Calculated properties

formula & symmetry & system & functional & result \\
\hline
Ga$_{3}$AuPd$_{2}$Mg$_{3}$ & #189 & Cu substitutional on Mg, on 1 of 9 sublattice sites & SevenNet-l3i5 (machine-learned potential) & ΔE$_{sub}$ 0.92 eV \\
PtCaP & #187 & (11$\bar{2}$0) surface plane, 22.1 Å thick film & HISS & theoretical energy gap 0.00 eV \\